First-principles data

Crystal  Case  Functional  Remark  Result
Si  O-N pair (O$_\text{i}$–N$_\text{i}$), charge 0, spin 1/2, about Cs symmetry, nucleus: Si with 1 O at 1.64 Å, 1 N at 1.74 Å and 2 Si at 2.32 to 2.33 Å, 2.94 Å from the atom with the most spin  r2SCAN on HSE06 geometries  this charge is never the stable one; the isotropic part lacks core polarization  ²⁹Si Fermi contact term -33.0 MHz; ²⁹Si anisotropic hyperfine parameter b (with A∥ = a + 2b) -2.05 MHz
Si(NH$_{2}$)F$_{2}$-NH$_{2}$ + H$_{3}$PO$_{4}$ reaction in water (Si–N bond breaking, silicon nitride cluster model)  3 further explicit waters, etchant at 1 mol/L, an alternative to the lowest path found, associative path  LC-ωPBE-D3(BJ)/SMD//B3LYP-D4  this method missed its lab check; ωB97M-V's Si-N barriers are far below those from measured etch rates  largest free energy barrier at 25 °C measured from the reactants or any preceding minimum 61.3 kJ mol⁻¹
gas-phase dissociation TiCpF2 → TiF2 + Cp  -  r2SCAN-D4//ωB97X-D3(BJ)  not checked against measurements  BDE(0 K) 4.11 eV
0.5 ML O(3-fold hollow)/Mo(110)-(2×1)  C atom (in C2H5; bonded to 2 H and C, and to 2 Mo of the surface) of reacted ZnEt2 (split into C2H5Zn (on Mo) and C2H5 (on Mo)), coverage 0.89 per nm²  r2SCAN ΔSCF on r2SCAN+rVV10 geometries  its lab check passed, but had no case like this; other products may be lower  E$_{B}$(C 1s) (E$_{F}$ = 0, calibrated to one experimental line) 283.46 eV
gaseous MoO2F2⁺  doublet, cation of: difluorodioxomolybdenum  ωB97X-D3(BJ)  -  length of the shortest bond between central Mo and ligand O 1.639 Å; max. central atom-ligand distance d(Mo-O) 1.783 Å; Mo–F interatomic distance (central atom to ligand) 1.781 Å; F-Mo-F bond angle 115 °; θ$_{min}$(F–Mo–O) 110 °; largest ∠F–Mo–O 111 °
unsupported orthorhombic GeO$_{2}$(110) film (α-PbO$_{2}$ type, Pbcn, 3 cation layers)  indexed on a 4.3 × 5.3 × 4.8 Å cell, bare  r2SCAN on r2SCAN+rVV10 geometries  not checked against measurements  specific surface energy (mean of both faces) 1.43 J m-2; excess energy over the rutile-type (P42/mnm) bulk crystal 594.2 meV per cation; relative energy of the corresponding bulk phase (bulk rutile, P42/mnm, taken as zero) 108.8 meV per cation; abs. face-to-face vacuum-level offset 0.00 eV
gas-phase dissociative electron attachment e⁻ + Se(SiMe3)Cl → Se(SiMe3) + Cl⁻  -  PBE0-D3(BJ)//ωB97X-D3(BJ)  not checked against measurements  thermochemical threshold E$_{th}$(0 K) -0.85 eV
Pca2₁ ZrO$_{2}$ with 6.25% Sc on cation sites, compensated by vacancies on 1.56% of O sites  (111) film at +2% biaxial strain, one quasi-random Zr30Sc2O63 cell, uniform polarization reversal with oxygen crossing the cation planes, through Pbcm  r²SCAN  the same calculation in r2SCAN+rVV10 missed its lab check; real films switch at far lower fields  ideal coercive field from the steepest point of the switching energy profile, forward 15.8 MV/cm; intrinsic coercive field from max. dE/dP along the path, backward switching 15.9 MV/cm
AlH(CH$_{3}$)Cl on Al/Rh-terminated RhAl(110)  -  RPBE//rev-vdW-DF2  the same calculation in rev-vdW-DF2 missed its lab check  ΔE$_{ads}$ (negative for stable adsorption) -1.88 eV; formation energy (reference phases: Al(s), CH$_{4}$(g), HCl(g), H$_{2}$(g)) -1.88 eV
Lu-doped layered hexagonal GaN (16.7% of cation sites, layers held flat)  clamped to the wurtzite phase's (0001) plane at -2% biaxial strain, one quasi-random Ga40Lu8N48 cell  r2SCAN+rVV10  not checked against measurements  a-axis length 3.200 Å; unit-cell parameter c 5.540 Å
(100) surface of β-ZrF$_{4}$  reaction Zr* + 4 F* + 2 NH3(g) → Zr vacancy + ZrF2(NH2)2(g) + 2 HF(g) at a top Zr atom (originally bonded to 6 F), 1.54 nm² cell  r2SCAN+rVV10  this method missed its lab check on which materials etch  overall energy of reaction per atom etched 6.00 eV
amorphous indium gallium zinc oxide with an atomic ratio of In:Ga:Zn = 1:1:2  O atom (bonded to 1 Ga and 2 Zn; to 1 Ga and 3 Zn without the defect; 2.73 Å from the defect) at an O vacancy holding one H (charge +1; as H on metal; the missing O was bonded to 1 Ga and 2 Zn; nearest metals Zn at 1.7 Å, Zn at 1.8 Å, Ga at 2.6 Å, Zn at 3.1 Å and Ga at 3.2 Å)  r²SCAN  not checked against measurements; a learned potential made the glass; without the cell's charged background, about 0.2 eV higher per unit of positive charge; with the core hole its sign may differ  initial-state contribution to the O 1s binding energy shift from the average over O atoms in the defect-free film -0.14 eV; initial-state contribution to the O 1s binding energy shift, referenced to the same atom with no defect present 0.01 eV
surface-hydroxylated m-HfO$_{2}$($\bar{1}$11) (2.3 OH_t and 2.3 OH_br per nm²)  C atom (in C13H17HfO; bonded to 3 H and C; one of 2 alike) of the adsorbed product of the step O-H* + Hf(MeCp)2Me(OMe) → O-Hf(MeCp)2(OMe)* + CH4, coverage 0.76 per nm²  r2SCAN on r2SCAN+rVV10 geometries  the product may have lower forms  ground-state partial charge on C from Bader analysis 0.09 e; q$_{Bader}$(C) with the core hole (hole charge included) -1.13 e; increase in the adsorbate's Bader electron population with the core hole (an overestimate of the charge transfer) 0.12; initial-state C 1s CLS range over like atoms (max − min) 0.22 eV
amorphous SiO$_{2}$ surface with 4.1 OH nm⁻²  etch step (*O)3Si(OH) + HCl(g) → (*O)3SiCl + H2O(g) (HCl replacing OH), at a site where one Si atom starts bonded to O at 1.60, O at 1.63, O at 1.64, O at 1.64 Å, 1.45 nm² cell  ωB97M-V//r2SCAN+rVV10 with a CCSD(T) cluster correction  not checked against measurements; one patch of a glass that a learned potential made; one site of one small amorphous model; the surface is metastable, as it has a lower form  E$_{ads}$ before reaction (negative = bound) -0.32 eV; ΔE$_{rxn}$ (separated reactants → separated products) 0.29 eV; reaction energy with products still adsorbed, relative to the separated reactants 0.11 eV; ΔE$_{des}$ of the gaseous product 0.18 eV
Cl-for-Al substitution at the Σ3 (112)[1$\bar{1}$0] STGB of L1_2 Al$_{3}$Sc  substituting on the most compressed Al site, one solute atom per 1.64 nm²  r²SCAN  not checked against measurements  impurity segregation energy with respect to a substitutional lattice site in bulk Al$_{3}$Sc (negative if bound) -0.53 eV
gas-phase dissociation AlH(NMe2) → Al(NMe2) + H  -  PBE0-D3(BJ)//ωB97X-D3(BJ)  not checked against measurements  BDE(0 K) 1.80 eV